Simulation summary

| Crystal | Case | Method | Remark | Result |
|---|---|---|---|---|
| near-interface O interstitial in the m-HfO2(001)/a-SiO2 stack | 0.1 Å inside a-SiO2 from interface 2, Si coordination number 2 (q = 0) and 2 (q = -2) | HSE06 hybrid DFT | one site in one model; a metastable level; the defect moves or rebonds away from this site; its depth differs with its charge; this method missed its lab check; includes rebonding | optical charge-transition level (-1 → 0) above E_V of m-HfO2 0.41 eV; ionic relaxation energy in charge state 0 after a vertical transition from charge state -1 1.84 eV; configuration coordinate displacement ΔQ for the 0/-1 transition 7.5 amu^½ Å |
| Al(N(CH3)2)2(ads) + CuCl(ads) → Al(N(CH3)2)2Cl(ads) + Cu(ads) on η2-CuAl(001) with mixed Al/Cu termination, axes b < c < a | - | harmonic transition-state theory on rev-vdW-DF2 | this method missed its lab check on barriers | lg(k_f/s⁻¹) at 200 °C, site-normalised, unit coverages 1.7; lg(k_f/s⁻¹) at 300 °C, site-normalised, unit coverages 3.6; lg(k_f/s⁻¹) at 400 °C, site-normalised, unit coverages 5.0; log₁₀(k_−1/s⁻¹), reverse step, per site with θ = 1 for each reacting adsorbate, T = 300 °C 4.4 |
| α-cristobalite SiO2(101) with 4.9 Cl per nm² | C atom (in C2H6Al; bonded to 3 H and Al; one of 2 alike) of reacted AlMe3 (split into C2H6AlCl (with Cl from the slab, with no bond to the surface) and CH3 (on Si)), coverage 0.61 per nm² | HSE06 ΔSCF on r²SCAN+rVV10 geometries | not checked against measurements; other products may be lower | C 1s core-electron binding energy shift (ΔCEBE) relative to C attached to 3 H and Al in an isolated Al(CH3)3 molecule -0.42 eV |
| gas-phase dissociation SiF3(iPr-amd) → SiF3 + iPr-amd | iPr-amd: N,N'-diisopropylacetamidinato | PBE0-D3(BJ)//ωB97X-D3(BJ) | not checked against measurements | dissociation energy at 0 K 4.64 eV |